First-principles data

ZrTa5C6 in P2/m, -3% biaxial strain in the (001) plane; WC; near-Fermi-level density of states (DOS, window half-width ≈ 0.4 eV) 0.309 states/eV per atom
Cu3In5Sn3Sb in Amm2, uniaxially strained by -0.8% along [010]; DFT-PBEsol; near-Fermi-level density of states (DOS, window half-width ≈ 0.4 eV) 0.405 states/eV per atom; strain energy 0.137 meV/atom; uniaxial normal stress (compression negative) -0.205 GPa
LiCuO2 in P3m1; DFT-PBEsol; near-Fermi-level density of states (DOS, window half-width ≈ 0.2 eV) 1.103 states/eV per atom; average Fermi velocity 1.259 10⁵ m/s
Co6InO8 in I4/mmm; DFT-r2SCAN; largest atomic spin magnetic moment 2.580 μB
TaVMoSi6 in P2, +2.4% biaxial strain in the (001) plane; DFT-PBEsol; near-Fermi-level density of states (DOS, window half-width ≈ 0.2 eV) 0.457 states/eV per atom
Ba2LaCu3O7 in Pmmm, -1% uniaxial strain along [001]; DFT-PBE; strain energy 0.633 meV/atom; uniaxial normal stress (compression negative) -1.236 GPa
Mn3Co3Pt2 in P4mm; DFT (LDA) (remark: not the ground state); magnetization M 2.0 μB/atom
ZnCdSn2O6 in R3; DFT-PBEsol; CBM effective mass 0.18 mₑ